- Rb2SeBr6 [Fm-3m]: HSE06 calculated direct gap Eg^dir 2.61 eV
- ScSe [P63/mmc, no. 194]: r²SCAN shear modulus 52 GPa, Young's modulus of elasticity 131 GPa
- SrMn4Al8 [I4/mmm, no. 139]: r²SCAN density 4.04 g/cc, decomposition energy ΔEd (compound minus competing phases) 40 meV per atom, cohesive energy 3.60 eV/atom, density of states at the Fermi energy 0.46 per eV per atom
- Li5TaO5 [C2/m, no. 12]: r²SCAN K0 110 GPa
- La2MoN4 [P21, no. 4]: r2SCAN+rVV10 heat of formation -1.3 eV/atom
- Ba5Ga5Bi [P-6m2, no. 187]: r²SCAN magnetic moment 0.0 Bohr magnetons per atom
- Mg5V4O9 [Immm]: r²SCAN density 4.52 g/cc, decomposition energy ΔEd (compound minus competing phases) 23 meV per atom, cohesive energy 5.56 eV/atom
- NaSbSe2 [P21/c, no. 14]: r²SCAN calculated direct gap Eg^dir 1.26 eV; vs lab value: NaSbSe2 (Fm-3m): band gap 1.3 eV (298 K, approximate)